{"compound": "HfBeSi", "space_group": "P63/mmc", "method": "DFT (PBEsol)", "ρ(300 K) for 8 nm × 8 nm wire [μΩ-cm]": 55.9}
{"compound": "Sr2AgGaI", "space_group": "R3m, No. 160", "method": "DFT (PBEsol)", "ρ(300 K) for 8 nm × 8 nm wire [μΩ-cm]": 45.1}